TiMoPd6 (Pmm2), neutral Pd vacancy (site 4 of 4), 32-atom cell, from the pure elements by HSE06 (remark: doubtful: it includes the strain energy of another functional's geometry) => defect formation energy 2.31 eV
hexagonal La2Ni2GeAs (P-6m2), neutral native Ge interstitial, 24-atom cell, from the pure elements by r2SCAN+SOC => defect formation energy 0.42 eV
SbTe5 (P2/m), neutral Te-on-Sb antisite, 48-atom cell, Sb-rich by HSE06 (remark: doubtful: it includes the strain energy of another functional's geometry) => defect formation energy -0.02 eV
VMoNbS6, neutral S vacancy (next to 1 Nb and 2 V) in a sheet, 27-atom cell, from the pure elements by PBEsol => defect formation energy 1.80 eV